Within r2SCAN+rVV10 on rescaled r2SCAN geometries, H migration by the interstitial mechanism in NbB2 (P6/mmm) (remark: not checked against measurements; the real crystal is probably full of vacancies, unlike this ideal one) is found to have a migration barrier for 3D diffusion without ZPE correction of 1.20 eV and an energy barrier to diffusion in 3D with zero-point vibrational energy from r2SCAN of 1.18 eV.